Simulation summary

| formula | space group | theory | result |
|---|---|---|---|
| La3Cu2In7 | R-3m | r2SCAN | resistivity times mean free path along worst axis 27.3 ×10⁻¹⁶ Ω m² |
| YScSn | No. 129 | r2SCAN | resistivity times mean free path along worst axis 34.3 ×10⁻¹⁶ Ω m² |
| Ca3Sn5 | Cmcm | r2SCAN | resistivity times mean free path along worst axis 38.6 ×10⁻¹⁶ Ω m² |
| CoRh6Ga | No. 12 | r2SCAN | resistivity times mean free path along worst axis 20.9 ×10⁻¹⁶ Ω m² |
| Fe2Rh5Ir5 | P-1 | r2SCAN | resistivity times mean free path along worst axis 16.5 ×10⁻¹⁶ Ω m² |
| NbPdGe | No. 62 | r2SCAN | resistivity times mean free path along worst axis 23.5 ×10⁻¹⁶ Ω m² |
| Y6Mg5Sb | No. 65 | r2SCAN | resistivity times mean free path along worst axis 39.0 ×10⁻¹⁶ Ω m² |
| Ba6As2I3Cl | C2/m | r2SCAN+rVV10 | resistivity times mean free path along worst axis 35.9 ×10⁻¹⁶ Ω m² |
| MnFe3P2 | No. 6 | r2SCAN | resistivity times mean free path along worst axis 26.5 ×10⁻¹⁶ Ω m²; spin polarisation of current 55 % |
| PdGe4 | No. 68 | r2SCAN | resistivity times mean free path along worst axis 26.3 ×10⁻¹⁶ Ω m² |
| Y2Ni2Zn | No. 15 | r2SCAN | resistivity times mean free path along worst axis 27.8 ×10⁻¹⁶ Ω m² |
| LaNiIrSnP | P4/nmm | r2SCAN | resistivity times mean free path along worst axis 27.7 ×10⁻¹⁶ Ω m² |